Calculated properties

According to HSE06, Pb5 S5 Se1 Sn1 [Pm] (ε = +2% along [100], all other strain components zero) has a calculated bandgap energy of 1.0 eV. At the LDA level, C14H24N2NiO15P4 [C2/c] (P = 2 GPa) shows a net magnetization of 0.0 μB/atom. According to PBEsol+DMFT, 2H-copper aluminum oxide (ε = +2.4% along [11-20], all other strain components zero) has a maximum long-time d-shell magnetic moment in the paramagnetic phase of 0.004 Bohr magnetons and a max. instantaneous d moment of 0.360 Bohr magnetons. At the r2SCAN+rVV10 level, C4 F4 N4 S1 Se3 Sn4 [Pm] (under biaxial strain of +1.5% in the (001) plane, other dimensions fixed) shows a calculated bandgap energy of 2.8 eV.